At the HSE06 ΔSCF on r²SCAN geometries level, oxygen on the phosphorus site next to oxygen on the phosphorus site in gallium monophosphide (charge +2, atom: P with 4 Ga at 2.35 to 2.43 Å, 3.7 Å from the defect) (remark: such values missed their lab check, which had only other elements; one k-point can split like atoms by about 0.3 eV) shows a P 2p core-level binding energy shift from the defect-free crystal of 0.60 eV.
According to r²SCAN ΔSCF, tantalum on the indium site in indium monophosphide (charge +2, atom: P with 1 Ta at 2.40 Å and 3 In at 2.65 Å, 2.4 Å from the defect) (remark: such values missed their lab check, which had only other elements; one k-point can split like atoms by about 0.3 eV) has a P 2p core-level binding energy shift from the defect-free crystal of 0.67 eV, an initial-state contribution to the P 2p core-level shift relative to the perfect crystal of 0.63 eV and a final-state contribution to the P 2p core-level shift relative to the perfect crystal of 0.04 eV.
At the r²SCAN ΔSCF level, phosphorus on the germanium site next to a vacant germanium site in hexagonal germanium(IV) oxide (charge -1, atom: P with 4 O at 1.47 to 1.60 Å, part of the defect) (remark: such values missed their lab check, which had only other elements) shows a P 2p core-level binding energy shift relative to substitutional P on the Ge site in charge state +1 of -2.84 eV, an initial-state contribution to the P 2p core-level shift relative to substitutional P on the Ge site in charge state +1 of -2.87 eV and a core-hole screening contribution to the P 2p binding-energy shift with respect to substitutional P_Ge with charge +1 of 0.03 eV.
According to PBEsol ΔSCF on r²SCAN geometries, lithium on the gallium site next to phosphorus on the nitrogen site in gallium mononitride (charge -2, atom: P with 3 Ga at 2.19 Å and 1 Li at 2.23 Å, part of the defect) (remark: such values missed their lab check, which had only other elements) has a P 2p core-level binding energy shift relative to substitutional P on the Ga site in charge state +2 of -7.10 eV.